Simulation summary

compound & symmetry & theory & remark & E_form [eV/atom] \\
\hline
PdPtAgAl & I4/mmm & r2SCAN+SOC & - & -0.7 \\
Lu3Y2GaN6 & P-6m2 & SCAN & doubtful: it includes the strain energy of another functional's geometry & -1.6 \\
GaAl6As7 & I-4m2 & DFT-LDA & - & -0.4 \\
CaAlNbIr2 & I-4m2 & DFT (PBEsol) & - & -0.6 \\
ZrSi3Ge4 & R3m & DFT (PBEsol) & - & 0.2 \\
HfW3C2As2 & P3m1 & OFR2 & doubtful: it includes the strain energy of another functional's geometry & -0.2 \\
AlMo4 & I4/m & HSE06 hybrid DFT & - & -0.1 \\
HgZn3S4 & P-43m & WC & doubtful: it includes the strain energy of another functional's geometry & -0.6 \\
LiTaN2 & I-42d & vdW-DF-cx & - & -1.3 \\
MgZn5S2Se4 & Cm & DFT (PBEsol) & - & -0.8 \\
Mg2SeTe & P4/mmm & HSE06 hybrid DFT & doubtful: it includes the strain energy of another functional's geometry & -1.1 \\
Ba2OS & R-3m & MS1 & - & -2.4 \\